Computed values

With HSE06, we obtain for the (100) surface of Cs2NbSeCl5 in I4mm (3.6 Å film) a valence band maximum below the vacuum level of 6.77 eV.
With HSE06, we obtain for substitutional S on the O site in zircon-type ZrSiO$_{4}$ (substitution level 1/32) a substitutional energy of 5.32 eV.
Calculations on hexagonal As2 Ba3 Bi1 in No. 189 with PET-OMAD-S (machine-learned potential) yield a bulk modulus B$_{0}$ of 30 GPa.
Calculations on a (110)-oriented surface of cubic MgScZnIn intermetallic in No. 216 (d$_{slab}$ = 12.0 Å) with r2SCAN+SOC (remark: doubtful) yield a mean density of states in a window of roughly ±0.2 eV centred on E$_{F}$ of 0.441 states/eV per atom.